DFT results

| Crystal | Symmetry | System | Functional | Remark | Result | lab value |
|---|---|---|---|---|---|---|
| WMo₃S₅Se₃ | Pm | - | SevenNet-l3i5 (machine-learned potential) | doubtful: it includes the strain energy of another functional's geometry | formation energy -0.76 eV per atom | - |
| Ge3Si7 | R3m | neutral Si-on-Ge antisite (site 3 of 3), 30-atom cell | PBE | - | mean outward shift of the defect site's first shell of neighbours -0.040 Å; largest shift of a host atom 0.042 Å | - |
| (101̄0)-oriented Fe2P-type Pt₂Ge surface | - | 5.9 Å film | r2SCAN | - | work function 5.08 eV | - |
| (112̄0)-oriented KTlBr₂ surface | P3̄m1 | 9.0 Å film | PBEsol | - | ionization energy 5.55 eV | - |
| (111)-oriented Cs₂SnI₆ double perovskite surface | - | 20.0 Å film | PBE | - | electron affinity 5.51 eV | - |
| (100)-oriented D022 NbAl₃ surface | I4/mmm | 5.8 Å film | PBEsol | - | work function 4.46 eV | - |
| Ni2P | P-62m | - | PBEsol | - | lattice constant a 5.815 Å; lattice constant c 3.308 Å | a = 5.864, c = 3.385 Å (hP9) |
| ZnCd₃Te₂Se₂ | Fmm2 | - | r2SCAN | - | volume 30.2 Å³ per atom | - |
| (110)-oriented alpha-Fe surface | - | 7.9 Å film | RPBE | - | density of states within about 0.2 eV of the Fermi level 1.173 states/eV per atom; spin polarisation near the Fermi level 10.95 %; largest spin moment on one atom 2.525 μB | - |
| InAs | - | (110) thin film, about 9 Å thick | PBE+D4 | - | electron affinity 4.02 eV | - |
| Pt₂STe | R3m | isolated sheet, 2 layers | PBE+D3(BJ) | - | mean distance to the nearest neighbour 2.467 Å; height between the outermost atoms 10.38 Å; mean spacing of the layers 6.433 Å | - |
| Hf4ZrC5 | C2/m | - | PBEsol | - | volume 12.3 Å³ per atom | - |
| LiBC₅ | Amm2 | point defect V(C)× (site 1 of 3), 28-atom cell, from the pure elements | PET-OMat-S (machine-learned potential) | - | formation energy 6.45 eV | - |
| (112̄0)-oriented Ge₃C surface | P6₃mc | 3.7 Å film | PBE | - | ionization energy 4.18 eV | - |
| Ba₃Sr | P6₃/mmc | point defect Hᵢ×, 24-atom cell | PBEsol | - | density of states within about 0.4 eV of the Fermi level 1.564 states/eV per atom | - |
| In₂GaAlAs₄ | R3m | point defect Ge(In) (site 2 of 2), 25% Ge | r2SCAN | - | lattice constant a 4.180 Å; lattice constant c 39.98 Å; mean distance from the doped site to its 4 nearest neighbours 2.482 Å; change in volume per atom -1.476 % | - |